insertion of AlH into the H3Si–OCH3 bond / MP2 (PySCF, basis: jun-cc-pV(Q+d)Z) / dissociation energy of the complex back to reactants 57.63 kJ mol⁻¹
insertion of GaCl into the H3Si–OH bond / CCSD(T) at the basis limit / dissociation energy of the complex back to reactants 30.24 kJ mol⁻¹ / energy of the insertion transition state relative to the free reactants 129.20 kJ mol⁻¹ / reaction energy E_rxn 14.46 kJ mol⁻¹
the insertion of GeHF into H3Si-NH2 / MP2 (Psi4) / dissociation energy of the complex back to reactants 74.36 kJ mol⁻¹ / energy of the insertion transition state relative to the free reactants 37.63 kJ mol⁻¹ / reaction energy E_rxn -85.43 kJ mol⁻¹
insertion of Al(NH2) into the H3Si–SH bond / CCSD(T) at the basis limit / dissociation energy of the complex back to reactants 10.00 kJ mol⁻¹ / energy of the insertion transition state relative to the free reactants 60.36 kJ mol⁻¹ / reaction energy E_rxn -154.47 kJ mol⁻¹